Computed values

- CdSnHg2Se4 in Pmmm, -3% biaxial strain in the (001) plane: PBEsol (remark: doubtful: the k-mesh, or the interpolation on it, may be too coarse) DOS within ~0.2 eV of E_F 0.218 states/eV per atom
- Ba₂AlNbO₆ (barium aluminum niobate) in P4/mmm: r²SCAN ΔE_f -3.15 eV atom⁻¹
- Ti₃SiO₈ in C2/m: HSE06 calculated bandgap 3.00 eV
- SrAsNO₂ in P4/mmm: PBE DOS within ~0.4 eV of E_F 0.264 states/eV per atom
- SnSi3O8 in C2/m: PBEsol directional harmonic mean hole mass ⟨1/m_h*⟩⁻¹ 1.311 mₑ
- SnSi3 in R3m, +3% uniaxial strain along [0001], other dimensions held: GFN1-xTB (tight binding) (remark: without LO-TO splitting) top zone-centre optical mode 423 cm⁻¹
- TiSi (titanium monosilicide) in Cmmm: revPBE DOS within ~0.2 eV of E_F 0.596 states/eV per atom, average Fermi velocity 4.160 10⁵ m/s
- TiNbO₄ in P4̄m2: PBE DOS within ~0.2 eV of E_F 0.654 states/eV per atom, spin polarization near E_F 89.38 %, maximum atom-resolved spin moment 0.482 μ_B